DFT results

When the reactant complex of the gas-phase reaction Al(CH3)3 + SiH(OSiH3)3 → AlH(CH3)2 + Si(CH3)(OSiH3)3 (singlet; second reactant: a molecular model of a hydride; surface modeled: silica) is calculated with ωB97M-V//ωB97X-D3(BJ) (remark: not checked against measurements), the ΔH_298 with respect to the isolated reactants is -60.1 kJ/mol.
We ran rev-vdW-DF2 on HN(CH3)2/Ir(111) and found that its shortest N–Ir bond length between adsorbate and surface is 2.19 Å and its adsorbate C–N bond length is 1.48 Å.
We ran RPBE//rev-vdW-DF2 on SiI3OC(CH3)(CHC(CH3)(O)) adsorbate on the Si-terminated (111) surface of NiSi2 (remark: the same calculation in rev-vdW-DF2 missed its lab check; a lower, chelated state may have been missed) and found that its adsorption energy E_ads (negative = bound) is -0.23 eV and its formation energy with respect to gaseous CH4, H2O, SiH4, HI and H2 is 4.20 eV.
When the etch step (*O)2SiF2 + HF(g) + HF(g) → (*O)SiF3 + *OH + HF(g) (HF breaking the Si-O back bond, with a second HF as the proton's relay; once the site has reacted with 1 HF) on hydroxylated α-cristobalite SiO2(101) with 4.9 single silanols per nm² (in-plane supercell area: 1.63 nm2) is calculated with RPBE//r2SCAN+rVV10 (remark: r2SCAN+rVV10 missed its lab check on barriers; a higher saddle may lie on the way), the activation energy from the adsorbed state is 1.69 eV, the transition-state energy relative to the separated reactants is 1.01 eV and the reverse barrier from the adsorbed products is 1.26 eV.